Calculated properties

Within rev-vdW-DF2, cyclo-[C(C(C)(CH2))CCC(CH2)CHCH] on Ru(10-15) is found to have a closest C(ads)–Ru(surf) contact of 1.98 Å and a max. C-C bond length (adsorbate) of 1.49 Å. Within transition-state theory on optB88-vdW//r2SCAN+rVV10, the reaction O-H* + HfCl4 → O-HfCl3* + HCl on silicon (100)-(2×1) surface in which every dimer carries one OH group and one hydrogen atom (OH always on the same side of the row) (1.18 nm² supercell, gas pressure 10 Pa) (remark: r2SCAN+rVV10 missed its lab check on sticking probabilities) is found to have a log10 of the net rate per site in s⁻¹ at 150 °C, for this reaction in the absence of competing ones of 4.1, a log10 of the net rate per site in s⁻¹ at 250 °C, for this reaction in the absence of competing ones of 4.0, a log10 of the net rate per site in s⁻¹ at 350 °C, for this reaction in the absence of competing ones of 3.6 and a log10 of the net rate per site in s⁻¹ at 450 °C, for this reaction in the absence of competing ones of 3.1. Within DD-PBE0, amorphous InGaZnO4 (quenching rate = 3 K/ps) with one O atom replaced by Cl (O site with d(O–Zn) = 1.99 Å and d(O–In) = 2.03, 2.05 Å in the defect-free cell, ε_F at CBM, μ = ½E(Cl2) and ½E(O2)) (remark: a learned potential made the glass; not checked against measurements; one site in one model; includes a lasting rearrangement of the glass) is found to have an energy of formation for charge state -1 of 2.34 eV. Be-doped layered hexagonal Zn0.67Mg0.33O (8.33% of cation sites, layers held flat) (fully relaxed, single Zn28Mg16Be4O48 SQS) was studied in DFT (PBEsol) (remark: not checked against measurements), where its cell parameter a equals 3.375 Å and its lattice constant c equals 4.414 Å. Within DFT (PBEsol), a single Cu adatom on W(110) with Al in a quarter of its top layer (remark: not checked against measurements; the added element's arrangement is assumed) is found to have a minimum activation energy for surface diffusion by hopping of 0.532 eV. Within B2GP-PLYP-D3(BJ)//ωB97X-D3(BJ), the gas-phase dissociative electron attachment e⁻ + TaF2(OH) → TaF2 + OH⁻ (remark: not checked against measurements; a ground state's spin is unsure) is found to have a 0 K thermochemical threshold energy of 3.90 eV. Within DD-PBE0, O interstitial in amorphous In-Ga-Zn-O (In:Ga:Zn = 4:2:3) (at a site where it rests at charge 0 as a peroxide ion, with O bonded to Ga at 1.89 Å, Zn at 2.09 Å, and O bonded to Ga at 2.05 Å, Zn at 2.25 Å, In at 2.40 Å) (remark: a learned potential made the glass; not checked against measurements, and a related check on crystals missed; a single hole may be bound too weakly; one site in one model) is found to have an effective electron–electron correlation energy U of -1.55 eV. Within hybrid DFT (HSE06), an interstitial iron atom in α-quartz silicon dioxide in P3221 (total magnetic moment 3 μB for q = -1 and 2 μB for q = -2, metastable configuration at q = -2) (remark: one vibration describes it poorly; such values missed their lab check) is found to have a HR factor, q = -1, starting at the q = -2 geometry of 34, an accepting-mode phonon energy ħΩ for charge state -1, along the -1/-2 configuration coordinate of 31 meV, an accepting-mode phonon energy ħΩ for charge state -2, along the -1/-2 configuration coordinate of 29 meV and a free-to-bound emission linewidth at 0 K (hole capture in charge state -2) of 0.50 eV. tetragonal (P42/nmc) ZrO2 with Mg on 3.12% of the cation sites and Ta on 6.25% of the cation sites (stress-free, one quasi-random Zr29Ta2MgO64 cell) was studied in r2SCAN+rVV10, where its effective coordination number around O equals 3.2 and its average first-shell bond length of O equals 2.137 Å. Within r2SCAN+rVV10//rev-vdW-DF2, the fragmentation of an adsorbed star-shaped C4 cluster into adsorbed CCC and a carbon adatom on rhodium (211) (star-C4: three bare carbon atoms around a fourth) (remark: the same calculation in rev-vdW-DF2 missed its lab check; the slab's lower magnetic state isn't used) is found to have an energy barrier for the surface reaction from the adsorbed initial state of 0.41 eV. Within RPBE//PBE0-D3(BJ), the gas-phase reaction W(CH3)6 → W(CH2)(CH3)4 + CH4 (remark: not checked against measurements; a species has a lower, rearranged form) is found to have a reaction enthalpy at 298 K of -48.4 kJ/mol. Within PBE0-D3(BJ) on r2SCAN+rVV10 geometries, one He atom in amorphous AlN (at one cell's lowest site, centred 2.1 Å from the nearest atom of the undisturbed glass, closest contact He to Al 2.53 Å) (remark: not checked against measurements; a learned potential made the glass; bonds of the glass change) is found to have an incorporation energy E_inc (free-gas reference, negative means bound) of 0.34 eV. anatase TiO2:Sc (4 Sc replacing Ti, 2 O vacancies, 8-formula-unit cell) (stress-free C2/m cell, most stable atomic arrangement found, axes from the ideal anatase lattice (a ≤ b), evaluated for a single domain at 0 K with strain clamped) was studied in r2SCAN+rVV10 with PBEsol's Born charges and ε∞ (remark: this method missed its lab check; the anatase cell is partly reconstructed), where its large-signal permittivity along c over ±1 MV/cm equals 17.3, its P_ind along c (E = 1 MV/cm) equals 1.45 μC/cm² and its stored energy density at 1 MV/cm along the c axis equals 0.73 J/cm³. ZrO2 (polar orthorhombic, No. 29) doped with Ca and Ta on 3.12% and 6.25% of the cation sites respectively (fully relaxed, one Zr29Ta2CaO64 SQS, uniform shift-across (SA) switching path through Pbcm, O passing through the cation planes) was studied in HSE06 on r2SCAN+rVV10 geometries, where its computed electronic band gap (at the transition state) equals 5.21 eV. Within LAK on r2SCAN geometries, an O atom (bonded to 2 In and 1 Ga at 1.85 to 2.22 Å) in amorphous oxide of In and Ga in the atomic ratio 1:1 (non-defective cell, melt-quench realization 2) (remark: such values missed their lab check; a learned potential made the glass; the sign means little, as η is near 1) is found to have a ¹⁷O C_Q of 2.65 MHz. Within DFT (r2SCAN), an interstitial boron atom in ferroelectric lithium tantalate is found to have a Bader charge on B for defect charge state q = +3 of 2.41 e, a Bader charge on B for defect charge state q = +1 of 1.67 e and a Bader charge on B for defect charge state q = -1 of 0.87 e.